{"compound": "Si2CN4", "space_group": "Aea2", "system": "Fe on C's site", "method": "HSE06", "closest iron–nitrogen distance, charge state +1 [Å]": 1.70, "Δr(Fe) from the lattice site, q = +1 [Å]": 1.06, "closest iron–nitrogen distance, charge state 0 [Å]": 1.70, "Δr(Fe) from the lattice site, q = 0 [Å]": 1.06, "closest iron–nitrogen distance, charge state -1 [Å]": 1.74, "Δr(Fe) from the lattice site, q = -1 [Å]": 0.95}